Simulation summary

Q: What does r²SCAN+rVV10 give for an unsupported 6-cation-layer (001) slab cleaved from ferroelectric o-HfO2 (Pca21) (c as polar axis, F⁻ bound to the positive polar surface and F on O sites of the negative one, areal density 1 per 26 Å² each) (remark: not checked against measurements)?
A: The avg. O bond length (O CN = 4, positive polar face) is 2.18 angstrom and the average Bader charge of O_4c on the P+ surface is -1.34 e.

Task: estimate the LAK + Landauer transport result for Zn at the [1-10]-tilt Σ11 (113) symmetric grain boundary in fcc Cu (substitutional (Cu replaced), solute loading 1.18 atoms per nm²) (remark: the same calculation in r2SCAN missed its lab check on pure metals' clean boundaries; may not be converged).
Answer: solute-induced increase in specific grain boundary resistance 0.0013 fΩ m², specific resistance (resistance × area) 0.0683 fΩ m², mean electron reflection probability 7.18 % and specific Landauer conductance (per unit area) 1.051 ×10¹⁵ S/m²

Q: What does DFT (r2SCAN) give for interstitial H (charge +1) in amorphous multicomponent oxide with In, Ga and Zn cations in a mole ratio of 4:1:1 (remark: not checked against measurements; a learned potential made the glass; without the cell's charged background, about 0.2 eV higher per unit of positive charge; with the core hole its sign may differ; some sites aren't minima in HSE06; some sites include a lasting rearrangement of the glass)?
A: The initial-state O 1s ⟨EB(with defect) − EB(without defect)⟩ over the same non-OH O atoms within 4 Å of the defect (average of 16 sites) is 0.09 eV, the O 1s core-level shift ΔEB in the initial-state approximation, averaged over O within 4 Å of the defect excluding hydroxyl groups and referenced to those atoms without the defect (lowest value among 16 sites) is -0.11 eV and the O 1s core-level shift ΔEB in the initial-state approximation, averaged over O within 4 Å of the defect excluding hydroxyl groups and referenced to those atoms without the defect (highest value among 16 sites) is 0.27 eV.

Task: estimate the PBEsol (partly with r²SCAN force constants) + T-matrix and Boltzmann transport result for W on Al's site in zinc-blende AlAs [F-43m] (charge +1, 2 unpaired electrons, no free-carrier scattering, 1e20 defects/cm³) (remark: the same calculation in r2SCAN missed its lab check on dopants that give free carriers; leaves out scattering by the defect's spin or reorientation).
Answer: average phonon-defect scattering rate at 0.5 THz due to the mass difference only 0.098 ns⁻¹, average phonon-defect scattering rate at 1 THz due to the mass difference only 2.8 ns⁻¹, average phonon-defect scattering rate at 1.5 THz due to the mass difference only 66 ns⁻¹, average phonon-defect scattering rate at 2 THz due to the mass difference only 110 ns⁻¹, average phonon-defect scattering rate at 3 THz due to the mass difference only 34 ns⁻¹ and average phonon-defect scattering rate at 4 THz due to the mass difference only 32 ns⁻¹

Task: estimate the LAK on r²SCAN geometries result for an O atom (bonded to 3 In and 1 Zn at 2.10 to 2.35 Å) in amorphous In-Zn oxide (In:Zn = 1:5) (defect-free, quenched sample 1) (remark: such values missed their lab check; a learned potential made the glass).
Answer: C_Q (e²qQ/h) of ¹⁷O 2.43 MHz

Task: estimate the rev-vdW-DF2 result for CH3C(CH3)NCCH3(ads) on Al-terminated CuAl2(001), θ phase.
Answer: q_Bader(ads) -1.54 e, adsorbate-induced work function change, one adsorbate per 1.46 nm² -0.64 eV and highest unscaled harmonic adsorbate frequency ω_max 3020 1/cm

Q: What does harmonic transition-state theory on optB88-vdW//rev-vdW-DF2 give for the reaction Ta((CH3)3CN)(N(CH3)2)3* → Ta((CH3)3CN)(N(CH3)2)2* + N(CH3)2* on N-terminated ε-TaN(10-11) (remark: the same calculation in rev-vdW-DF2 missed its lab check on barriers)?
A: The log₁₀ of the forward rate constant kf (s⁻¹) at 200 °C is 13.0, the log₁₀ of the forward rate constant kf (s⁻¹) at 300 °C is 13.1, the log₁₀ of the forward rate constant kf (s⁻¹) at 400 °C is 13.1, the log10 of the reverse rate constant in s⁻¹ at 300 °C, per site at unit coverages is -6.0 and the log10 of the reactive sticking probability at 300 °C is 0.0.

Q: What does DFT (r2SCAN) give for As on Ge's site next to a vacancy of Ge in rutile GeO2 [P42/mnm] (charge -3, atom: O with 2 Ge at 1.75 to 1.76 Å, 2.0 Å from the defect)?
A: The ground-state partial charge on oxygen from Bader analysis is -1.27 e and the Δq_Bader(O) relative to the pristine bulk is 0.02 e.

Task: estimate the LAK on r²SCAN geometries result for an O atom (bonded to 1 In and 2 Ga at 1.88 to 2.09 Å) in non-crystalline In-Ga oxide of metal composition In:Ga = 1:5 (no defects, quench #1) (remark: such values missed their lab check; a learned potential made the glass).
Answer: C_Q (e²qQ/h) of ¹⁷O 5.71 MHz

Task: estimate the hybrid DFT (HSE06) result for a single-atom Au adsorbate on the Se face of unsupported Janus 2H MoSSe monolayer (remark: such values missed their lab check).
Answer: (+/0) level relative to the valence band maximum 0.31 eV, (+/0) level's depth below the conduction band minimum 1.79 eV, (+1/0) transition level referenced to vacuum -5.75 eV, (0/-) level relative to the valence band maximum 1.76 eV, (0/-) level's depth below the conduction band minimum 0.35 eV and (0/-1) transition level referenced to vacuum -4.31 eV

Task: estimate the LAK result for tetragonal BaPd2Sb2 [No. 129] (r2SCAN lattice parameters and atomic positions).
Answer: ballistic conductance per unit area across the (001) plane 0.180 ×10¹⁵ S/m², ballistic conductance per unit area across the (100) plane 0.529 ×10¹⁵ S/m², ballistic conductance per unit area across the (110) plane 0.526 ×10¹⁵ S/m², ballistic conductance per unit area across the (101) plane 0.494 ×10¹⁵ S/m² and ballistic conductance per unit area across the (111) plane 0.505 ×10¹⁵ S/m²

Task: estimate the r²SCAN+rVV10 result for (benzene)(1,3-cyclohexadiene)ruthenium adsorbed on a full inhibitor layer of bis(dimethylamino)dimethylsilane (bound by SiMe2(NMe2)2 → SiC4H12N* + C2H6N*; 1.1 per nm²) on TiN(100) (clean surface) (simulation cell cross-section 1.78 nm²) (remark: not checked against measurements; its electronic state is in doubt).
Answer: molecular ΔE_ads (negative for binding) -0.75 eV

Q: What does r²SCAN+rVV10 give for Zr in place of Ga at the 180° domain wall on (10-10) in wurtzite GaN (the zigzag inversion boundary IDB*, charge +1, one defect per 99 Å² of wall, wall moving held flat) (remark: not checked against measurements)?
A: The activation energy for motion of an equal area of pristine domain wall is 3.439 eV.

Q: What does TASK on r²SCAN geometries give for the P63mc phase of ZnO incorporating 2.6×10²¹ Mo atoms per cm³ in place of 6.25% of its Zn atoms (neutral dopants on a regular lattice, r2SCAN cell of the dopant-free crystal, SOC off) (remark: not checked against measurements; dopant states pin the Fermi level, so the carrier count is an estimate)?
A: The ΔEV on doping (host-core aligned) is -0.066 eV, the Bloch spectral weight of the VB edge is 74 %, the Mo contribution to the valence band maximum is 0.3 %, the VBM spin splitting (minority − majority) is 0.017 eV, the doping-induced conduction band edge shift (aligned at the host cores) is -0.085 eV and the Bloch character retained by the conduction band edge is 96 %.

Q: What does DFT (PBEsol) give for the perovskite compound BaZrO3 ((110) film at -2% biaxial strain, space group Imma, pseudocubic axes a ≤ b) (remark: the same calculation in PBEsol on the r2SCAN+rVV10 structure missed its lab check)?
A: The optical relative permittivity parallel to a is 4.98, the bb component of the electronic dielectric tensor is 4.98 and the high-frequency dielectric constant along c is 4.94.

Task: estimate the r²SCAN+rVV10 result for an O vacancy near the interface of Al2O3 on GaN(0001) (4.8 Å into the amorphous Al2O3 from interface 1, the Ga face, (0001), of GaN against Al2O3, total charge 0, reaction: the O vacancy + H2 → 2 H on its cations) (remark: one path at one site in one model; not checked against measurements).
Answer: Ea,fwd 0.99 eV, reverse activation energy 2.11 eV and energy difference between final and initial states, E_f − Ei -1.12 eV

Q: What does rev-vdW-DF2 give for the band of the bend of SiH bonded to two C and Si (the lower in wavenumber of 2 such; one mode per cell) at the reacting site before the step CH3(g) + H* → CH4(g) (at a surface Si atom) on H-covered 3C-SiC(001)-2×1 (1.5 nm² cell) (remark: less sure, as it couples to atoms that were held)?
A: The harm. freq. is 630 1/cm.

Task: estimate the PBEsol + Boltzmann transport result for the clean, flat bcc W(100) surface (lateral cell area of 161 Å²) (remark: the same calculation in r2SCAN missed its lab check; the bare face reconstructs in this cell).
Answer: diffuse scattering fraction 1 - p (0 for specular scattering) 0.479, excess resistivity × film thickness per surface, thick-film limit 8.29 μΩ cm nm, unrelaxed 1 − p, with p the Fuchs specularity parameter (0 for specular reflection) 0.584 and thickness-normalised excess resistivity Δρ·d for one surface of a thick film, 100% diffuse scattering 17.31 μΩ cm nm

Q: What does r²SCAN+rVV10 give for Sr_Hf–V_O complex at the 180° (010) domain wall in orthorhombic Pca2_1 Hf0.5Zr0.5O2 (Pbca-like wall with tetragonal mode reversed and polar layers in registry, layered cation order along c, q = 0, defect pair at (0, 0, 0) and (0.25, -0.25, 0.25) in the nonpolar parent cell, 3-fold coordinated O site, one pair per 53 Å² of wall, wall motion with O passing through the cation plane) (remark: not checked against measurements)?
A: The easier-direction activation barrier for a domain-wall step across the defect is 0.793 eV, the Eb (wall step through the defect, harder direction) is 0.993 eV, the overall energy barrier for the domain wall to pass the defect, easier direction is 0.872 eV, the overall activation energy for the domain wall to cross the defect, harder direction is 0.993 eV and the activation energy for motion of an equal area of pristine domain wall is 0.743 eV.

Task: estimate the PBE0-D3(BJ) result for the gas-phase reaction Mo(OEt)4 → Mo(OEt)3 + OEt (remark: not checked against measurements).
Answer: BDE_298 297.6 kJ mol⁻¹ and reaction entropy change at 298 K, 1 bar 189 J/(mol K)

Task: estimate the HSE06+rVV10 on r²SCAN+rVV10 geometries result for one Cs atom on suspended single-layer 1H-MoS2 with two adjacent S2 double vacancies, each an empty column (remark: not checked against measurements).
Answer: out-of-plane migration barrier through the layer from the landing site 4.83 eV

Q: What does DD-r²SCAN give for chlorine at a substitutional site (Cl_Si) in Si-I (N↑ − N↓ equivalent to 1 μB at q = +2 and 0 μB at q = +1) (remark: the spin is unsure; may be a broken-symmetry spin state; such barriers missed their lab check, and real ones can be far lower)?
A: The classical thermal barrier for hole capture from the 1D configuration-coordinate model, starting charge state +1 is 0.00 eV and the Marcus hole-capture barrier, q = +1 is 0.00 eV.

Q: What does r²SCAN ΔSCF on r²SCAN+rVV10 geometries give for a surface Al atom (bonded to 3 O, and to S of the adsorbate; 0.2 Å below the adsorbate-free surface's top heavy atom) beside intact adsorbed H2S on bare non-crystalline Al2O3 (adsorbed at a surface density of 0.90 × 10¹⁴ per cm²) (remark: its lab check passed, but had no case like this; one small patch, and a learned potential made the glass; at best metastable, as a reacted form is lower)?
A: The binding energy offset of the aluminum 2p3/2 photoemission peak from the substrate's own peak is -0.56 eV, the initial-state term of ΔEB(Al 2p3/2) relative to the substrate line is -0.79 eV and the relaxation contribution to the Al 2p3/2 chemical shift with respect to the substrate peak is 0.23 eV.

Q: What does scalar-relativistic r²SCAN give for an isolated pair of neutral Rh and Te atoms (lowest electronic state found, head-on collision, by centre-of-mass energy) (remark: not checked against measurements)?
A: The turning-point distance for a collision energy of 1 eV is 1.898 angstrom, the turning-point distance for a collision energy of 3 eV is 1.828 angstrom, the turning-point distance for a collision energy of 10 eV is 1.675 angstrom, the turning-point distance for a collision energy of 30 eV is 1.477 angstrom, the turning-point distance for a collision energy of 100 eV is 1.220 angstrom and the turning-point distance for a collision energy of 300 eV is 0.970 angstrom.

Task: estimate the HISS result for H_i at the a-SiO2/a-InGaZnO4 interface (model no. 2) (site in a-SiO2 at 5.0 Å from interface no. 2, bound to 1 O in the +1 state and to 1 Si in the -1 state) (remark: one site in one model; shallow levels aren't counted).
Answer: stable charge state q for any EF in the a-InGaZnO4 gap 1 e

Q: What does LDA on r²SCAN+rVV10 geometries give for an unsupported 6-cation-layer (100) slab cleaved from ferroelectric o-ZrO2 (Pca21) (Al-doped in the second cation plane, 2 Zr replaced and 1 O removed per 1×2 cell of 51 Å², no adsorbates, polar axis c) (remark: not checked against measurements; the doped film is only metastable)?
A: The ΔE_sol vs. corundum and monoclinic ZrO2 is 0.852 eV per Al and the change in the vacuum level difference across the slab relative to the undoped slab (surface closer to the dopants minus surface farther away) is -0.10 eV.

Q: What does PBEsol + defect scattering theory give for interstitial N in Hf2Si [I4/mcm] (remark: not checked against measurements)?
A: The orientationally averaged specific residual resistivity (dilute limit) is 55.0 μΩ cm per at.%.

Q: What does r²SCAN+rVV10 give for antipolar orthorhombic (Pbca) ZrO2 with Gd on 3.12% of the cation sites, Ga on 3.12% of the cation sites and compensating vacancies on 1.56% of the O sites (stress-free, one quasi-random Zr30GdGaO63 cell) (remark: not checked against measurements)?
A: The energy relative to the polar orthorhombic Pca2_1 phase is -12.0 meV per formula unit.

Q: What does rev-vdW-DF2//r²SCAN+rVV10 give for the reaction N(surface) + 3 HF(g) → 3 F(surface) + NH3(g) on AlN(10-10), with one F on each top Al and one H on each top N, after replacing 1.1 N per nm² by 3 F each (0.93 nm^2 surface supercell) (remark: not checked against measurements; a rebuilt layer, which a real surface needn't reach)?
A: The average ΔE of reaction over the coverage range from zero to the present coverage is -2.10 eV.

Q: What does r²SCAN+rVV10 give for wurtzite AlN with Y on 16.7% of the cation sites ((0001) film at -3% biaxial strain, one quasi-random Al40Y8N48 cell) (remark: this method missed its lab check)?
A: The squared thickness-mode coupling factor k_t² is 3.9 %.

Task: estimate the harmonic transition-state theory on optB88-vdW//rev-vdW-DF2 result for cleavage of hydrogen from surface-bound CH3CH(CH3)N, with CH3C(CH3)N and H both staying adsorbed, on NiSi2(111) terminated by silicon (remark: the same calculation in rev-vdW-DF2 missed its lab check on barriers).
Answer: log₁₀ of the forward rate constant kf (s⁻¹) at 200 °C 9.0, log₁₀ of the forward rate constant kf (s⁻¹) at 300 °C 9.8, log₁₀ of the forward rate constant kf (s⁻¹) at 400 °C 10.5 and log10 of the reverse rate constant in s⁻¹ at 300 °C, per site at unit coverages 4.6

Task: estimate the rev-vdW-DF2 result for the reaction Mo(PhEt)* → Mo* + PhEt* on Mo(321) (PhEt: ethylbenzene) (remark: this method puts whole depositions too far uphill).
Answer: energy change of the surface reaction, each species adsorbed on its own 0.16 eV